When Fe₂Mo [P6₃/mmc, no. 194] is calculated with PBE (remark: doubtful), the cell volume per atom is 12.2 A^3/atom.